DFT results

PET-OMAD-S (machine-learned potential) predicts that monoclinic Bi4SeS2 in C2/m (remark: doubtful: it includes the strain energy of another functional's geometry) has an energy of mixing from Bi4Se3 and Bi4S3 in the R-3m structure of 9.565 meV/atom.